crystal; space group; system; functional; result
Ta10MoW; C2/m; +1.5% biaxial strain in the (001) plane; r²SCAN; "density of states within about 0.4 eV of the Fermi level 1.101 states/eV per atom; energy relative to the unstrained cell 6.534 meV/atom; mean in-plane stress, positive in tension 3.510 GPa"
BaSb2Bi; C2/m; -; vdW-DF-cx; density of states within about 0.4 eV of the Fermi level 0.277 states/eV per atom